Computed values

According to ωB97M-V//ωB97X-D3(BJ), gaseous TaCl4(NSi2H6) (name: tetrachloro(disilylamido)tantalum) has a Ta 5d weight in the excess-electron MO of the relaxed anion of 69 %, a Cl 3p weight in the excess-electron MO of the relaxed anion of 24 %, a portion of the geometry-optimised anion's extra-electron orbital falling outside the shells occupied in the free atoms of 8 % and an RMS radius of the excess-electron orbital in the relaxed anion of 1.7 Å. At the ωB97M-V//ωB97X-D3(BJ) level, gaseous Ta(O)H2 (name: dihydridooxotantalum) (remark: a ground state's spin is unsure; spin-contaminated) shows a Ta 5d weight in the excess-electron MO of the relaxed anion of 72 %, a Ta 6s weight in the excess-electron MO of the relaxed anion of 25 % and an RMS radius of the excess-electron orbital in the relaxed anion of 1.7 Å.